With CCSD(T)//ωB97X-D3(BJ), we obtain for the gas-phase dissociative electron attachment e⁻ + TeH(NiPr2) → TeH⁻ + NiPr2 (remark: not checked against measurements) a thermochemical threshold energy at 0 K of -0.37 eV.

With rev-vdW-DF2, we obtain for the band of the Ge-Si stretch of SiH3 bonded to Ge (one mode per cell) at the reacting site after the step Si2H6(g) → SiH3* + SiH3* (at neighbouring atoms of two dimers in one row (bare Si and bare Ge)) on otherwise H-passivated Si(001)-(2×1) surface (2.4 nm² cell) (remark: the product may have lower forms) a mean length of the stretching bonds of 2.389 Å.

With r2SCAN+rVV10, we obtain for a free-standing (010) film of 10 cation layers cut from θ (C2/m) Al2O3 (indexed on a 11.8 × 2.9 × 5.6 Å cell, bare) (remark: this method missed its lab check) a change from the bulk in the spacing between cation layers 1 and 2 (counted from the surface, mean of both faces) of 13.9 %, a change from the bulk in the spacing between cation layers 2 and 3 (counted from the surface, mean of both faces) of -3.4 %, a change from the bulk in the spacing between cation layers 3 and 4 (counted from the surface, mean of both faces) of 1.8 %, a change from the bulk in the spacing between cation layers 4 and 5 (counted from the surface, mean of both faces) of -0.9 % and a change from the bulk in the spacing between cation layers 5 and 6 (counted from the surface, mean of both faces) of 0.6 %.

With B3LYP-D4/C-PCM, we obtain for the second transition state in the aqueous cleavage of the Si-Si bond of SiH(OSiH3)2-SiH3 (a cluster model of silicon's native oxide) by F⁻ with NH4⁺ (3 further explicit waters, etchant at 1 mol/L, its parts already together, associative path; at this point: Si-Si breaks) a Si-Si distance (bond to the leaving group) of 2.954 Å and a magnitude of the imaginary frequency of 110 cm-1.

With r2SCAN with half a core hole, we obtain for an O atom (neighbours Zn at 1.92 Å (which has 4 O), In at 2.04 Å (5 O), In at 2.06 Å (6 O)) in amorphous oxide with a metal composition of In:Ga:Zn = 2:1:3 (defect-free, quenched sample 1, 1 eV broadening, energy scale calibrated to ZnO's measured peak) (remark: such values missed their lab check; a learned potential made the glass) an onset of the O K-edge absorption (where the cross-section reaches 0.25 Mb) of 531.08 eV, a centroid of the O K-edge absorption (over 528 to 548 eV) of 538.75 eV, a peak energy of the O K-edge absorption (1st of 3 peaks) of 534.4 eV, a peak energy of the O K-edge absorption (2nd of 3 peaks) of 536.3 eV and a peak energy of the O K-edge absorption (3rd of 3 peaks) of 538.9 eV.

With LAK on r2SCAN geometries, we obtain for an O atom (bonded to 2 In, 1 Ga and 1 Zn; 3.00 Å from the defect) at interstitial H (charge -1; as a hydroxyl; nearest metals Zn at 2.3 Å, Zn at 2.4 Å, In at 2.6 Å, Ga at 2.6 Å and Ga at 2.7 Å) in amorphous oxide with a metal composition of In:Ga:Zn = 2:3:1 (remark: such values missed their lab check; a learned potential made the glass; metals trap two of the electrons, and in HSE06 such forms are almost never as stable as charge +1; includes a lasting rearrangement of the glass) a quadrupole coupling C_Q of ¹⁷O of -2.09 MHz.

With HSE06, we obtain for Ir on Ti's site in rutile TiO2 (space group P42/mnm) (charge +3, spin 1, about D2h symmetry, nucleus: O with 1 Ir at 1.88 Å and 2 Ti at 2.09 Å, 1.88 Å from the atom with the most spin, mean of 4 alike) (remark: the ground state is unsure) a principal ¹⁷O hyperfine value (smallest in size) of 12.7 MHz, a principal ¹⁷O hyperfine value (middle in size) of -13.2 MHz, a principal ¹⁷O hyperfine value (largest in size) of -33.3 MHz and a core-polarization part of the isotropic ¹⁷O hyperfine coupling of 19.4 MHz.

With optB86b-vdW on r2SCAN geometries, we obtain for vacancy-mediated Ga diffusion in WSi2 (tungsten disilicide) (space group I4/mmm, #139) (on Si's site, paired with a vacancy of Si, rich limits set by the pure elements or spontaneous vacancies, ignoring other compounds) (remark: the same calculation in r2SCAN missed its lab check; may not be converged with the cell's size; diffusion in real samples may be far faster) an activation energy of diffusion with equilibrium vacancies (W-rich) of 2.24 eV and an activation energy of diffusion with equilibrium vacancies (Si-rich) of 2.71 eV.

With DD-PBE0 on HSE06 geometries, we obtain for Ni at the Mg position (Ni_Mg) in MgO (magnesia) (space group Fm-3m, #225) (charge -1, spin 1/2, about D2h symmetry, nucleus: Ni with 6 O at 2.15 to 2.26 Å, part of the defect and with the most spin) (remark: not checked against measurements) a quadrupole coupling eQVzz/h of ⁶¹Ni of 99.8 MHz.

Calculations on the reaction Ni(CH2CHCH2)(Cp)* → Ni(Cp)* + CH2CHCH2* on Si-terminated NiSi2(111) precovered with 5.2 H per nm² (1.15 nm² cell) with harmonic transition-state theory on RPBE//rev-vdW-DF2 (remark: the layer rearranges into a higher form than its reference, and a lower one may exist; DFT didn't follow the whole path; may be too fast, as any rise to the separated fragments isn't counted) yield a log10 of the forward rate constant in s⁻¹ (200 °C) of 8.9, a log10 of the forward rate constant in s⁻¹ (300 °C) of 9.8, a log10 of the forward rate constant in s⁻¹ (400 °C) of 10.5 and a log10 of the reaction probability per collision from the gas (300 °C, if the layer doesn't block it) of -7.6.

Calculations on the Ti-N pair (Ti_Hf–N_i) in baddeleyite-type hafnium dioxide (charge +2, C1 symmetry, local vibrational mode: the 2nd highest of 2, an asymmetric O-N-O stretch) with r2SCAN (remark: its lab check passed, but had no case like this) yield a harmonic wavenumber of 932 cm-1 and a harmonic wavenumber (¹⁵N in place of ¹⁴N at the defect's N) of 913 cm-1.

Calculations on the aqueous oxidation of the Si-As bond of SiH2(OH)-AsH2 (a cluster model of arsenic-doped silicon) by H2O2 with HCl (3 further explicit waters, etchant at 1 mol/L, its parts already together, multistep oxidation) with ωB97M-V/SMD//B3LYP-D4 (remark: this method missed its lab check) yield a Gibbs energy of the reactant complex relative to the separated reactants (25 °C) of 19.3 kJ/mol, a Gibbs energy of the first intermediate relative to the separated reactants (adduct, 25 °C) of 39.8 kJ/mol, a Gibbs energy of the second transition state relative to the separated reactants (H transfer, 25 °C) of 43.1 kJ/mol, a Gibbs energy of the second intermediate relative to the separated reactants (adduct, 25 °C) of 43.0 kJ/mol, a Gibbs energy of the third transition state relative to the separated reactants (As-O forms, Si-As breaks, O-O breaks and H transfer, 25 °C) of 89.1 kJ/mol and a Gibbs energy of the product complex relative to the separated reactants (25 °C) of -380.0 kJ/mol.

Calculations on a Cl atom (bonded to Al, and to Cu of the surface; Cl-Al 2.20 Å, Cl-surface Cu 2.60 Å) of intact adsorbed Al2Cl6 on clean Cu(111) surface (coverage 1.14 per nm²) with r2SCAN ΔSCF on r2SCAN+rVV10 geometries (remark: its lab check passed, but had no case like this; partly dissociated, with a bond stretched by over 18%; at best metastable, as a reacted form is lower) yield a core-level Cl 2p3/2 binding energy (from the Fermi level, calibrated to one measured line) of 198.55 eV.

With r2SCAN+rVV10, we obtain for a gain peak (mostly the symmetric C-H stretch of CH3 bonded to Al) in the infrared difference spectrum (after less before, reacting groups only, field normal to the surface, 20 cm-1 line width) of the step AlMe2(OiPr) → AlMe(OiPr)* + Me* on bare Mo(110) (1.1 nm² cell) (remark: not checked against measurements; the product may have lower forms) an infrared intensity gained (per cell, as that of one line of the same height) of 9.2 km/mol.

Calculations on As on Si's site next to Ga on Si's site in alpha-quartz SiO2 (space group P3221) (charge -1, spin 1/2, about C1 symmetry, nucleus: O with 2 Si at 1.60 to 1.61 Å, 4.21 Å from the atom with the most spin) with r2SCAN on HSE06 geometries (remark: this charge is never the stable one; in a test radical the isotropic part was over 25% off the all-electron value) yield an isotropic ¹⁷O hyperfine coupling a of -7.59 MHz and an axial ¹⁷O hyperfine coupling b (A∥ = a + 2b) of -2.24 MHz.

Calculations on N at the O position (N_O) in rutile stannic oxide (net spin 2 μB at charge +1 and 1 μB at charge 0) with DD-r2SCAN (remark: one charge is never the lowest (negative U); such values missed their lab check) yield an emission width at 0 K (electron capture at charge +1) of 0.58 eV.

Calculations on Pb at the Cd position (Pb_Cd) in zincblende cadmium telluride (space group F-43m, #216) (net spin 1 μB at charge +1 and 0 μB at charge 0) with DD-r2SCAN (remark: such values missed their lab check) yield a vertical emission energy if radiative (electron capture at charge +1) of 1.01 eV, a vertical photoionization energy (electron release from charge 0) of 1.45 eV, a vertical emission energy if radiative (hole capture at charge 0) of 0.35 eV and a vertical photoionization energy (hole release from charge +1) of 0.79 eV.

With r2SCAN, we obtain for an Re atom dissolved interstitially in amorphous Ru37Ta37N26 (relaxed from the largest voids, mean over sites) (remark: this method missed its lab check; a learned potential made the glass; single hops understate the barrier to diffusion) a barrier of the easiest single hop of 1.54 eV and a solution energy at the easiest hop's saddle (against bulk Re) of 3.19 eV.

Calculations on the reaction H(surface) + 1/2 I2(g) → I(surface) + 1/2 H2(g) on H-terminated 4H-SiC(0001) (one H per top Si) with 9.2 H per nm² replaced by I (0.98 nm² cell) with RPBE//r2SCAN+rVV10 (remark: r2SCAN+rVV10 missed its lab check on metals; a rebuilt layer, which a real surface needn't reach; on the hexagonally stacked one of this polytype's two terraces) yield a mean reaction energy (from zero up to this coverage) of 0.48 eV.

With rev-vdW-DF2, we obtain for the reaction Ru(acac)2(CO)2* → Ru(CH3C(O)CHC(CH2)O)(acac)(CO)2* + H* on Al/Ru-terminated RuAl(110) (acac: acetylacetonate) (remark: this method puts whole depositions too far uphill) a reaction energy (each species adsorbed separately) of -1.20 eV.

Calculations on the aqueous cleavage of the Hf-O bond of Hf(OH)3-OHf(OH)3 (a cluster model of HfO2) by HF (4 further explicit waters, etchant at 1 mol/L, a path on which the metal first binds the new group) with ωB97M-V/SMD//B3LYP-D4 (remark: this method missed its lab check; includes the metal's uptake of water; the metal may hold too few waters; forms with a further bridge, which can be much lower, were left out) yield an electronic energy of the product complex relative to the separated reactants of -213.9 kJ/mol.

Calculations on substitutional F at a site 0.3 Å below the Ru(10-11) surface (F relaxes off the site) with rev-vdW-DF2 (remark: this method missed its lab check on pure metals) yield a substitution energy (F taken from gaseous HF minus ½ H2, Ru returned to solid Ru) of 0.52 eV and a segregation energy (from the like site 4.4 Å deep, negative if this site is favored) of -3.94 eV.

With r2SCAN, we obtain for a Zn atom (bonded to 4 O; to 3 O without the defect; 3.62 Å from the defect) at an O vacancy with one H 2.1 Å away (charge -1; as H on metal; the missing O was bonded to 2 In and 2 Zn; the metals nearest to the vacant site are Zn at 1.7 Å, In at 2.0 Å, Zn at 2.3 Å, In at 2.6 Å and Zn at 2.6 Å) in amorphous In-Zn mixed oxide with a molar In-to-Zn ratio of 1:3 (remark: such values missed their lab check; a learned potential made the glass; it may ionize in a larger cell; metals trap two of the electrons, and in HSE06 such forms are almost never as stable as charge +1) a quadrupole coupling C_Q of ⁶⁷Zn of 36.8 MHz and a field-gradient asymmetry η of 0.34.

Calculations on an In atom (bonded to 6 O at 2.04 to 2.47 Å) in amorphous In-Ga mixed oxide with a molar In-to-Ga ratio of 2:1 (defect-free, quenched sample 6) with LAK on r2SCAN geometries (remark: such values missed their lab check, which had only other elements; a learned potential made the glass) yield a quadrupole coupling C_Q of ¹¹⁵In of 412 MHz.

Calculations on gaseous SnCl2(OH2) (name: aquadichlorotin) with binary-encounter-Bethe (BEB) theory on G0W0 levels//ωB97X-D3(BJ) (remark: this method missed its lab check) yield a peak total electron-impact ionization cross section of 13.7 Å².

Calculations on an O atom (bonded to 1 In, 1 Ga and 1 Zn; to 2 In, 1 Ga and 1 Zn without the defect; 3.01 Å from the defect) at an O vacancy (charge +2; the missing O was bonded to 3 In; nearest metals In at 2.5 Å, In at 2.6 Å, In at 3.0 Å, Zn at 3.2 Å and Zn at 3.4 Å) in amorphous oxide with a metal composition of In:Ga:Zn = 3:1:2 with r2SCAN (remark: such values missed their lab check; a learned potential made the glass) yield a quadrupole coupling C_Q of ¹⁷O of 4.35 MHz and a field-gradient asymmetry η of 0.52.

Calculations on Bi on Zr's site in monoclinic ZrO2 (space group P21/c) (net spin 1 μB at charge 0 and 0 μB at charge -1) with DD-r2SCAN (remark: one charge is never the lowest (negative U); the host also self-traps holes; such barriers missed their lab check, and real ones can be far lower) yield a classical capture barrier from the configuration-coordinate curves (hole capture at charge -1) of 0.64 eV and a Marcus capture barrier (hole capture at charge -1) of 0.45 eV.

With LAK on r2SCAN geometries, we obtain for an O atom (bonded to 1 In, 1 Ga and 1 Zn; to 1 In, 1 Ga and 2 Zn without the defect; 2.56 Å from the defect) at an O vacancy with one H 2.5 Å away (charge -1; as H on metal; the missing O was bonded to 2 In, 1 Ga and 1 Zn; the metals nearest to the vacant site are In at 1.8 Å, In at 1.9 Å, Ga at 2.3 Å, Zn at 2.5 Å and Zn at 3.7 Å) in amorphous oxide with a metal composition of In:Ga:Zn = 1:3:2 (remark: such values missed their lab check; a learned potential made the glass; metals trap two of the electrons, and in HSE06 such forms are almost never as stable as charge +1) a quadrupole coupling C_Q of ¹⁷O of 3.51 MHz.

With HSE06 on r2SCAN+rVV10 geometries, we obtain for wurtzite-type ZnO with cadmium substituted on 25% of the cation sites ((0001) film at -2% biaxial strain, one quasi-random Zn36Cd12O48 cell, lowest unconstrained path found for polarization reversal in 48 formula units) (remark: not checked against measurements) a switching barrier of 58.4 meV per formula unit.

Calculations on Si diffusion along the coincidence interface of Rh(111) with N-terminated WC-type TaN(0001) (matched at 16:13 surface cells, rotated by 13.9°, TaN strained by 1.5% and 1.5%) with RPBE (remark: the same calculation in r2SCAN missed its lab check; an idealized interface) yield an activation energy including any defect formation (along [-101]) of 1.76 eV, an activation energy including any defect formation (along [1-21]) of 1.76 eV, an activation energy in the easiest direction minus the bulk's of -0.86 eV and an activation energy in the easiest direction minus the bulk's, plus the segregation energy of -1.16 eV.

With ωB97M-V/SMD//B3LYP-D4, we obtain for the aqueous cleavage of the Si-N bond of Si(NH2)2(OH)-NHSiH3 (a cluster model of silicon nitride) by H3PO4 (no further explicit waters, etchant at 1 mol/L, associative path) (remark: this method missed its lab check) a Gibbs energy of the reactant complex relative to the separated reactants (25 °C) of -23.3 kJ/mol, a Gibbs energy of the first transition state relative to the separated reactants (Si-O forms and H transfer, 25 °C) of -6.1 kJ/mol, a Gibbs energy of the first intermediate relative to the separated reactants (adduct, 25 °C) of -73.7 kJ/mol, a Gibbs energy of the second intermediate relative to the separated reactants (adduct, 25 °C) of -45.2 kJ/mol, a Gibbs energy of the third transition state relative to the separated reactants (H transfer, 25 °C) of -33.2 kJ/mol and a Gibbs energy of the third intermediate relative to the separated reactants (adduct, 25 °C) of -55.6 kJ/mol.

Calculations on the Ca-Li pair (Ca_Ga–Li_Ga) in monoclinic gallia (charge 0, spin 1/2, on the Ga site with 4 O at a mean 1.84 Å and the Ga site with 6 O at a mean 2.00 Å, about C1 symmetry, nucleus: Li with 4 O at 1.77 to 2.29 Å, part of the defect, 2.47 Å from the atom with the most spin) with PBEsol on HSE06 geometries yield an isotropic ⁷Li hyperfine coupling a of -1.43 MHz, an axial ⁷Li hyperfine coupling b (A∥ = a + 2b) of 2.03 MHz, a quadrupole coupling eQVzz/h of ⁷Li of 0.37 MHz and a net spin on the atom (in its Voronoi cell) of -0.001 electrons.